amorphous InGaZnO4 of low density (4.75 g/cm³), O atom (bonded to 1 In, 1 Ga and 1 Zn; 2.79 Å from the defect) at an O vacancy holding one H (charge +1; as H on metal; the missing O was bonded to 2 In and 1 Ga; nearest metals Ga at 1.8 Å, In at 2.3 Å, In at 2.7 Å, Zn at 3.2 Å and In at 3.5 Å)
functional: r2SCAN
remark: not checked against measurements; a learned potential made the glass; without the cell's charged background, about 0.2 eV higher per unit of positive charge; with the core hole its sign may differ
O 1s BE shift (initial state only) vs. mean O BE of the defect-free film: 0.76 eV
ΔEB(O 1s, initial state) with respect to the same site in the defect-free cell: 0.25 eV